[HSE06, on the structure from r2SCAN+U] NbNiO6Sb (P-421m): electronic permittivity = 4.75
[r2SCAN meta-GGA] GeSiAs2 (Cm): electronic permittivity = 5.33, lowest optical vibration at Γ = 12 cm⁻¹, highest vibration at Γ, with the longitudinal shift = 514 cm⁻¹, largest principal static permittivity = 7.2
[GGA-PBEsol] ordered Hf0.75Zr0.25O2 (P-42m): electronic permittivity = 5.28, lowest optical vibration at Γ = 79 cm⁻¹, highest vibration at Γ, with the longitudinal shift = 711 cm⁻¹
[r2SCAN+U] GaVO4 (C2/m): electronic permittivity = 5.08, lowest optical vibration at Γ = 98 cm⁻¹, highest vibration at Γ, with the longitudinal shift = 1058 cm⁻¹, lowest polar vibration = 130 cm⁻¹, static birefringence = 4.47
[r2SCAN meta-GGA] lithium borocarbide (LiBC) (P63/mmc): electronic permittivity = 10.12, lowest optical vibration at Γ = 178 cm⁻¹, highest vibration at Γ, with the longitudinal shift = 1277 cm⁻¹, lowest polar vibration = 359 cm⁻¹, static birefringence = 0.14
[PBE0] lutetium cadmium fluoride (LuCdF5) (C2/c): electronic permittivity = 2.11, lowest optical vibration at Γ = 51 cm⁻¹, highest vibration at Γ, with the longitudinal shift = 572 cm⁻¹
[r2SCAN meta-GGA] BaKNbO6Ti (Pm): electronic permittivity = 5.10, lowest optical vibration at Γ = 111 cm⁻¹, highest vibration at Γ, with the longitudinal shift = 838 cm⁻¹, mean frequency of the polar vibrations = 175 cm⁻¹
[r2SCAN meta-GGA] LiMgMoN4Y (Pc): electronic permittivity = 5.50, lowest optical vibration at Γ = 100 cm⁻¹, highest vibration at Γ, with the longitudinal shift = 875 cm⁻¹, mean frequency of the polar vibrations = 304 cm⁻¹